optB88-vdW//rev-vdW-DF2 gives an adlayer of N(CH3)2 on Al-terminated Al3Ta(110) (1.4 nm² cell) (remark: not checked against measurements) a mean formation energy per adsorbate at 5.7 per nm², referenced to CH4(g), NH3(g) and H2(g) of 1.17 eV.

r2SCAN+rVV10 gives a Ge atom occupying a S lattice site in 3R-molybdenum disulfide (at the 3a Wyckoff position with 3 Mo nearest neighbours, average distance 2.40 Å) a Bader charge of the Ge atom in charge state -1 of 0.05 e and a Bader charge of the Ge atom in charge state -2 of 0.00 e.

HSE gives O vacancy in the vicinity of the a-SiO2/a-HfO2 interface (5.4 Å into the amorphous SiO2 from interface 1, total charge 0, reaction: Si-Si + H2 → Si-H + H-Si) (remark: one path at one site in one model; not checked against measurements) an initial-state energy, E_IS, with the lone neutral site and H2 in the gas phase as the energy zero of -0.01 eV and a transition-state energy relative to the isolated neutral site and gas-phase H2 of 3.37 eV.

harmonic transition-state theory on RPBE//rev-vdW-DF2 predicts that the reaction Ru(C2H5)Cp(CO)2* → Ru(cyclo[CCHCHCHCH])(C2H5)(CO)2* + H* on Ru(0001) precovered with 1.9 (Cp) per nm² (slab area 1.59 × 10⁻¹⁴ cm² per cell) (remark: may be too fast, as any rise to the separated fragments isn't counted; the reactant is unbound in this method, so this means little) has a log10 of the rate constant of the forward reaction in s⁻¹ at 200 °C of 7.8, a log10 of the rate constant of the forward reaction in s⁻¹ at 300 °C of 8.6 and a log10 of the rate constant of the forward reaction in s⁻¹ at 400 °C of 9.2.

GGA-PBEsol predicts that Hf0.5Zr0.5O2:V,N (P21/c monoclinic) with 6.25% cation-site V and 3.12% anion-site N (no applied stress, one SQS realization with cell contents Hf15Zr15V2O62N2) (remark: not checked against measurements) has a direction-averaged optical permittivity of 5.36.

rev-vdW-DF2 gives a 6-atom Rh cluster on α-cristobalite SiO2(101) with 2.4 OSiMe3 and 2.4 OH per nm² (lowest form found, unreacted with the surface) (remark: the same calculation in r2SCAN+rVV10 missed its lab check; may include a change of the surface itself; an atom lies within the surface; rests on an intact structure that is metastable against reacting with the surface) a reaction energy for dissociation into adsorbed fragments of 4 and 2 atoms of 3.12 eV and a reaction energy for dissociation into adsorbed fragments of 3 and 3 atoms of 4.00 eV.

r2SCAN+rVV10//rev-vdW-DF2 gives Mo((CH3)3CN)2(N(CH3)2)2 adsorbed on Si-terminated Mo5Si3(110) (remark: the same calculation in rev-vdW-DF2 missed its lab check; some starts fell apart, so it may be short-lived) a surface binding energy of the adsorbate, E_b (negative if bound) of -2.60 eV and an E_form using solid Mo and CH4, NH3 and H2 gases as references of 9.39 eV.

DD-r2SCAN predicts that the Ti interstitial in beta-silicon nitride (total spin moment of 2 μB in the +2 charge state and 3 μB in the +1 charge state) has a (+2/+1) thermodynamic transition level above the valence band edge of 3.34 eV and a (+2/+1) thermodynamic transition level below the conduction band edge of 3.61 eV.

PBE0-D3(BJ)//ωB97X-D3(BJ) predicts that gaseous NiOI (name: iodooxonickel) (remark: the doublet is spin-contaminated, so the true gap may differ much) has an electronic energy of the doublet relative to the quartet of 0.30 eV.

transition-state theory on r2SCAN+rVV10 gives the etch step (*Si)2(*SiH)SiF + HF(g) → (*Si)(*SiH)SiF2 + *SiH (HF breaking the Si-Si back bond; biaxially strained by +2%) on H-terminated Si(100)-(2×1) (one H per dimer atom) (simulation box with 1.23 nm² in-plane area) (remark: this method missed its lab check on barriers) a base-10 logarithm of the reaction rate in s⁻¹ per unoccupied site, starting from the gaseous reactant at 1 Torr and 25 °C of -15.1, a base-10 logarithm of the reaction rate in s⁻¹ per unoccupied site, starting from the gaseous reactant at 1 Torr and 250 °C of -7.3, a base-10 logarithm of the reaction rate in s⁻¹ per unoccupied site, starting from the gaseous reactant at 1 Torr and 600 °C of -3.1, a base-10 logarithm of the first-order rate constant in s⁻¹ for reaction of the adsorbed reactant at 25 °C of -11.8, a base-10 logarithm of the first-order rate constant in s⁻¹ for reaction of the adsorbed reactant at 250 °C of -1.6 and a base-10 logarithm of the first-order rate constant in s⁻¹ for reaction of the adsorbed reactant at 600 °C of 3.9.

optB88-vdW on rev-vdW-DF2 geometries predicts that an ordered monolayer of the thiol C12H23F3S (R-SH → RS* + ½ H2, R = 12,12,12-trifluorododecyl) on pristine W(110) (packing density 3.54 molecules/nm², 1 per supercell) (remark: this kind of calculation missed its lab check; such changes were mostly too negative; noisy by about 0.05 eV) has a work function shift ΔΦ on coating of -1.49 eV.

LAK gives CaPtSi in P213 (r²SCAN geometry) an average Fermi velocity of 6.35 ×10⁵ m/s.